Computed values

crystal; symmetry; theory; result
ordered Y2BiTe0.5Se0.5; P2/m; r²SCAN+rVV10; "states at the Fermi level per eV per atom of its element (Y 4d) 0.64; states at the Fermi level per eV per atom of its element (Bi 6s) 0.004; states at the Fermi level per eV per atom of its element (Bi 6p) 0.11; states at the Fermi level per eV per atom of its element (Te 5s) 0.008; states at the Fermi level per eV per atom of its element (Te 5p) 0.065; states at the Fermi level per eV per atom of its element (Se 4p) 0.056"
Y2Ru5InSi2; P4/mbm; r2SCAN meta-GGA; "states at the Fermi level per eV per atom of its element (Y 4d) 0.26; states at the Fermi level per eV per atom of its element (Ru 4d) 0.77; states at the Fermi level per eV per atom of its element (In 5s) 0.012; states at the Fermi level per eV per atom of its element (In 5p) 0.22; states at the Fermi level per eV per atom of its element (Si 3p) 0.12"
YbPd; Pm-3m; r2SCAN meta-GGA; "states at the Fermi level per eV per atom of its element (Yb 5d) 0.31; states at the Fermi level per eV per atom of its element (Yb 4f) 3.87; states at the Fermi level per eV per atom of its element (Pd 4d) 0.14"
Fe3CoPd4; C2/m; r2SCAN meta-GGA; "states at the Fermi level per eV per atom of its element (Fe 3d) 0.47; states at the Fermi level per eV per atom of its element (Co 3d) 0.56; states at the Fermi level per eV per atom of its element (Pd 4d) 0.13"
CaLa3N4; Pm-3m; r2SCAN meta-GGA; "states at the Fermi level per eV per atom of its element (Ca 3d) 0.12; states at the Fermi level per eV per atom of its element (La 5d) 0.14; states at the Fermi level per eV per atom of its element (La 4f) 0.058; states at the Fermi level per eV per atom of its element (N 2p) 0.74"
Hf5NiSn3; P6_3/mcm; r2SCAN meta-GGA; "states at the Fermi level per eV per atom of its element (Hf 5d) 1.10; states at the Fermi level per eV per atom of its element (Ni 3d) 0.63; states at the Fermi level per eV per atom of its element (Sn 5s) 0.014; states at the Fermi level per eV per atom of its element (Sn 5p) 0.15"
Ca2Pd2Hg; Immm; r2SCAN meta-GGA; "states at the Fermi level per eV per atom of its element (Ca 3d) 0.35; states at the Fermi level per eV per atom of its element (Pd 4d) 0.12; states at the Fermi level per eV per atom of its element (Hg 5d) 0.018"
Y4GaGeTe2; P2/m; r²SCAN+rVV10; states at the Fermi level per eV per atom of its element (Te 5p) 0.082
AgRhO3; R-3; r2SCAN meta-GGA; "states at the Fermi level per eV per atom of its element (Ag 4d) 0.41; states at the Fermi level per eV per atom of its element (Rh 4d) 1.04; states at the Fermi level per eV per atom of its element (O 2p) 0.43"
Mg14NbZn; Amm2; r2SCAN meta-GGA; "states at the Fermi level per eV per atom of its element (Nb 4d) 1.16; states at the Fermi level per eV per atom of its element (Zn 3d) 0.006"
AgAuSe2; P21/c; r2SCAN meta-GGA; "states at the Fermi level per eV per atom of its element (Ag 4d) 0.079; states at the Fermi level per eV per atom of its element (Au 5d) 0.14; states at the Fermi level per eV per atom of its element (Se 4p) 0.31"
Co2Al; Cmmm; r2SCAN meta-GGA; "states at the Fermi level per eV per atom of its element (Co 3d) 0.32; states at the Fermi level per eV per atom of its element (Al 3p) 0.17"
TaMn3; R-3m; r2SCAN meta-GGA; "states at the Fermi level per eV per atom of its element (Ta 5d) 0.82; states at the Fermi level per eV per atom of its element (Mn 3d) 0.75"
AlAm3O5; I4/mcm; r2SCAN meta-GGA; "states at the Fermi level per eV per atom of its element (Al 3p) 0.003; states at the Fermi level per eV per atom of its element (Am 6d) 0.023; states at the Fermi level per eV per atom of its element (Am 5f) 1.73; states at the Fermi level per eV per atom of its element (O 2p) 0.087"
MgPd5Zn6; Immm; r2SCAN meta-GGA; "states at the Fermi level per eV per atom of its element (Pd 4d) 0.23; states at the Fermi level per eV per atom of its element (Zn 3d) 0.007"
Ca3CoGa3Ge2; P-62m; r2SCAN meta-GGA; "states at the Fermi level per eV per atom of its element (Ca 3d) 0.21; states at the Fermi level per eV per atom of its element (Co 3d) 0.56; states at the Fermi level per eV per atom of its element (Ga 4s) 0.047; states at the Fermi level per eV per atom of its element (Ga 4p) 0.24; states at the Fermi level per eV per atom of its element (Ge 4s) 0.008; states at the Fermi level per eV per atom of its element (Ge 4p) 0.37"